compound	symmetry	case	theory	average volume per atom [A^3/atom]
Fr2Pt2Br3Cl3	R-3m	-	r2SCAN	27.7
GaMgB$_4$	P6/mmm	-	PBEsol	9.3
Ge2Sn7C3	Cm	-	PET-MAD-S 1.6 (machine-learned potential)	22.1
ordered Mg$_{0.2}$Zn$_{0.8}$S$_{0.2}$Se$_{0.8}$	R3m	(10-10) plane strained biaxially by +1.5%	MACE-MPA-0 (machine-learned potential)	24.1
Pd$_6$SiC$_2$	P-6	-	MS-B86bl	12.6
HfCu$_2$P$_2$	P-3m1	(0001) plane strained biaxially by -1%	r2SCAN	15.0
InPd$_2$Pt	P4/mmm	-	PET-OMat-S (machine-learned potential)	16.5
CaPt2AlSi	P4/nmm	-	MS-B86bl	18.0